Calculated properties

Al4Se3S, sheet by PBE => electron affinity 3.91 eV
ordered GaSe0.5S0.5, 2D sheet by HSE06 (remark: doubtful) => electron affinity 3.30 eV
HfSSe, 2D sheet by HSE06 => electron affinity 4.76 eV
ordered PbS0.5Se0.5, 2D sheet, +2% uniaxial strain along the shortest lattice vector by LDA (remark: doubtful) => electron affinity 3.60 eV
In2SbBr, sheet by HSE06 (remark: doubtful) => electron affinity 3.40 eV
MoV2O8, 2D sheet by rSCAN (remark: doubtful) => electron affinity 7.26 eV
GaSe, 2D sheet by PBE => electron affinity 4.01 eV
ordered InSe0.5S0.5, 2D sheet by HSE06@PBE (remark: doubtful) => electron affinity 4.36 eV
BiMnSbTe4, 2D sheet, biaxially strained in plane by +3.6% by r²SCAN+rVV10 => electron affinity 4.52 eV
MgCdCl4, sheet, +1% uniaxial strain in its plane, at right angles to a shortest lattice vector by PBEsol => electron affinity 3.61 eV
HfS2, 2D sheet, biaxially strained in plane by -1.5% by r2SCAN => electron affinity 5.13 eV
Sn2NBr, sheet, +0.8% uniaxial strain in its plane, at right angles to a shortest lattice vector by HSE06@PBE => electron affinity 4.59 eV
GeSb2Te4, sheet by rSCAN (remark: doubtful) => electron affinity 4.24 eV
GeBiSbTe4, sheet by LDA => electron affinity 4.46 eV
Sb2Te3, 2D sheet by PBE+D3 => electron affinity 4.09 eV
InSbSTe2, 2D sheet by LAK (remark: doubtful) => electron affinity 5.20 eV